SrCu₂Al₃ (space group P6/mmm) | MS-B86bl | calculated E_gap: 0.0 eV